PET-OMat-S (machine-learned potential) run on Cd2Ge2PAs3 (C2) finished: shear modulus (Hill average) = 27.77 GPa, Young's modulus (Hill average) = 70.96 GPa, Poisson's ratio (Hill average) = 0.278, longitudinal speed of sound in a polycrystal = 4.212 km/s, transverse speed of sound in a polycrystal = 2.336 km/s, elastic Debye temperature = 263.1 K
SevenNet-0 (machine-learned potential) run on Ta5CN4 (P-6m2) finished: shear modulus (Hill average) = 139.4 GPa, Young's modulus (Hill average) = 364.1 GPa, elastic constant C11 = 468.5 GPa, elastic constant C12 = 195.7 GPa, elastic constant C13 = 206.1 GPa, elastic constant C33 = 718.8 GPa
MACE-MPA-0 (machine-learned potential) run on hexagonal Al6Sb5As (P-62m, No. 189) finished: shear modulus (Hill average) = 17.87 GPa, Young's modulus (Hill average) = 48.35 GPa, highest zone-centre vibration of the computed cell = 239.7 cm⁻¹, energy of mixing from AlAs and AlSb in the P63/mmc structure = 8.186 meV/atom, Poisson's ratio (Hill average) = 0.353, longitudinal speed of sound in a polycrystal = 3.900 km/s
hybrid DFT (HSE06) run on cubic ordered Ba0.25Sr0.75Po (Pm-3m, No. 221) finished: shear modulus (Hill average) = 18.05 GPa, Young's modulus (Hill average) = 45.19 GPa, energy of mixing from BaPo and SrPo in the Fm-3m structure = 15.28 meV/atom, Poisson's ratio (Hill average) = 0.252, longitudinal speed of sound in a polycrystal = 2.972 km/s, transverse speed of sound in a polycrystal = 1.712 km/s
DFT (r2SCAN) run on MnFe3Co2Ni4 (Pmm2) (remark: doubtful) finished: shear modulus (Hill average) = 60.93 GPa, Young's modulus (Hill average) = 164.4 GPa, highest zone-centre vibration of the computed cell = 305.1 cm⁻¹, energy of mixing from MnFe5Ni4 and MnCo5Ni4 in the Pmmm structure = -6.717 meV/atom, Poisson's ratio (Hill average) = 0.349, longitudinal speed of sound in a polycrystal = 5.592 km/s
PET-OMat-S (machine-learned potential) run on KAlS2 (C2/c) finished: shear modulus (Hill average) = 8.98 GPa, Young's modulus (Hill average) = 22.55 GPa, Poisson's ratio (Hill average) = 0.256, longitudinal speed of sound in a polycrystal = 3.758 km/s, transverse speed of sound in a polycrystal = 2.153 km/s, elastic Debye temperature = 234.8 K
DFT (PBEsol) run on monoclinic SnSi8C (Cm, No. 8) finished: shear modulus (Hill average) = 56.34 GPa, Young's modulus (Hill average) = 141.1 GPa, Poisson's ratio (Hill average) = 0.252, Vickers hardness (empirical estimate) = 8.507 GPa, longitudinal speed of sound in a polycrystal = 7.370 km/s, transverse speed of sound in a polycrystal = 4.244 km/s
PET-OMat-S (machine-learned potential) run on orthorhombic Ti4Fe2As3 (Amm2, No. 38) finished: shear modulus (Hill average) = 74.92 GPa, Young's modulus (Hill average) = 191.1 GPa, Poisson's ratio (Hill average) = 0.275, longitudinal speed of sound in a polycrystal = 6.026 km/s, transverse speed of sound in a polycrystal = 3.357 km/s, elastic Debye temperature = 454.8 K
PET-OMat-S (machine-learned potential) run on tetragonal Ti4Ru5Sn (P4/mmm, No. 123) finished: shear modulus (Hill average) = 101.0 GPa, Young's modulus (Hill average) = 259.4 GPa, elastic constant C11 = 365.8 GPa, elastic constant C12 = 114.5 GPa, elastic constant C13 = 123.7 GPa, elastic constant C33 = 351.2 GPa
PET-OMat-S (machine-learned potential) run on rhombohedral VMoF6 (R-3, No. 148) finished: shear modulus (Hill average) = 19.89 GPa, Young's modulus (Hill average) = 40.67 GPa, elastic constant C11 = 40.11 GPa, elastic constant C12 = -19.06 GPa, elastic constant C13 = 18.30 GPa, elastic constant C33 = 60.91 GPa
PET-OMat-S (machine-learned potential) run on tetragonal V2Pd (P4/nmm, No. 129) finished: shear modulus (Hill average) = 44.54 GPa, Young's modulus (Hill average) = 123.1 GPa, elastic constant C11 = 225.1 GPa, elastic constant C12 = 151.7 GPa, elastic constant C13 = 148.7 GPa, elastic constant C33 = 211.9 GPa
MACE-MPA-0 (machine-learned potential) run on tetragonal TaFePt2 (I4/mmm, No. 139) finished: shear modulus (Hill average) = 115.5 GPa, Young's modulus (Hill average) = 300.3 GPa, elastic constant C11 = 356.6 GPa, elastic constant C12 = 199.6 GPa, elastic constant C13 = 185.2 GPa, elastic constant C33 = 400.9 GPa
PET-OMat-S (machine-learned potential) run on hexagonal Sc3RhNi2Sn3 (P-62m, No. 189) finished: shear modulus (Hill average) = 57.85 GPa, Young's modulus (Hill average) = 148.2 GPa, elastic constant C11 = 193.1 GPa, elastic constant C12 = 73.81 GPa, elastic constant C13 = 87.53 GPa, elastic constant C33 = 137.4 GPa
SevenNet-0+D3(BJ) (machine-learned potential) run on Bi4SnSiO10 (Cm) finished: shear modulus (Hill average) = 36.74 GPa, Young's modulus (Hill average) = 91.79 GPa, highest zone-centre vibration of the computed cell = 883.8 cm⁻¹, Poisson's ratio (Hill average) = 0.249, longitudinal speed of sound in a polycrystal = 3.710 km/s, transverse speed of sound in a polycrystal = 2.144 km/s
PET-OMAD-S (machine-learned potential) run on tetragonal IrCu8 (I4/mmm, No. 139) finished: shear modulus (Hill average) = 53.19 GPa, Young's modulus (Hill average) = 144.4 GPa, elastic constant C11 = 275.4 GPa, elastic constant C12 = 89.97 GPa, elastic constant C13 = 148.2 GPa, elastic constant C33 = 201.4 GPa
DFT (r2SCAN) run on trigonal KMgSbBr6 (P312, No. 149) finished: shear modulus (Hill average) = 6.23 GPa, Young's modulus (Hill average) = 16.35 GPa, elastic constant C11 = 32.20 GPa, elastic constant C12 = 16.99 GPa, elastic constant C13 = 9.98 GPa, elastic constant C33 = 12.82 GPa
SevenNet-0 (machine-learned potential) run on orthorhombic Pt6Cu5As (Immm, No. 71) finished: shear modulus (Hill average) = 38.39 GPa, Young's modulus (Hill average) = 107.6 GPa, Poisson's ratio (Hill average) = 0.401, longitudinal speed of sound in a polycrystal = 3.896 km/s, transverse speed of sound in a polycrystal = 1.582 km/s, elastic Debye temperature = 220.8 K
DFT-LDA run on tetragonal Cs2MgCl4 (I4/mmm, No. 139) finished: shear modulus (Hill average) = 10.30 GPa, Young's modulus (Hill average) = 27.50 GPa, elastic constant C11 = 51.28 GPa, elastic constant C12 = 16.15 GPa, elastic constant C13 = 15.42 GPa, elastic constant C33 = 53.62 GPa
MACE-MPA-0+D3(BJ) (machine-learned potential) run on LiO (P-6m2) finished: shear modulus (Hill average) = 34.77 GPa, Young's modulus (Hill average) = 88.91 GPa, elastic constant C11 = 167.4 GPa, elastic constant C12 = 59.72 GPa, elastic constant C13 = -4.29 GPa, elastic constant C33 = 171.3 GPa
DFT (PBEsol) run on orthorhombic Li3NbO4 (Pmn21, No. 31) finished: shear modulus (Hill average) = 23.97 GPa, Young's modulus (Hill average) = 62.94 GPa, Poisson's ratio (Hill average) = 0.313, longitudinal speed of sound in a polycrystal = 5.150 km/s, transverse speed of sound in a polycrystal = 2.686 km/s, elastic Debye temperature = 401.0 K
DFT-LDA run on trigonal Sn2PtSe6 (P-31m, No. 162) (remark: doubtful: it relaxed to a cell whose proportions differ from the given one's by over 8%) finished: shear modulus (Hill average) = 21.79 GPa, Young's modulus (Hill average) = 56.79 GPa, elastic constant C11 = 125.2 GPa, elastic constant C12 = 36.91 GPa, elastic constant C13 = 31.36 GPa, elastic constant C33 = 43.67 GPa
PET-OMAD-S (machine-learned potential) run on V2Ru3Ge2 (R3m) finished: shear modulus (Hill average) = 89.57 GPa, Young's modulus (Hill average) = 236.3 GPa, elastic constant C11 = 354.9 GPa, elastic constant C12 = 160.3 GPa, elastic constant C13 = 146.4 GPa, elastic constant C33 = 345.5 GPa
MACE-MPA-0 (machine-learned potential) run on tetragonal Cd4O2SeS (I-4, No. 82) finished: shear modulus (Hill average) = 17.31 GPa, Young's modulus (Hill average) = 47.85 GPa, highest zone-centre vibration of the computed cell = 399.2 cm⁻¹, energy of mixing from Cd2OS and Cd2OSe in the I-42d structure = 1.603 meV/atom, Poisson's ratio (Hill average) = 0.382, longitudinal speed of sound in a polycrystal = 3.993 km/s
PET-MAD-S 1.6 (machine-learned potential) run on orthorhombic TiNb5Ge2 (Amm2, No. 38) finished: shear modulus (Hill average) = 29.21 GPa, Young's modulus (Hill average) = 82.42 GPa, highest zone-centre vibration of the computed cell = 251.3 cm⁻¹, energy of mixing from Ti3Ge and Nb3Ge in the Cmcm structure = 18.43 meV/atom, Poisson's ratio (Hill average) = 0.411, longitudinal speed of sound in a polycrystal = 4.895 km/s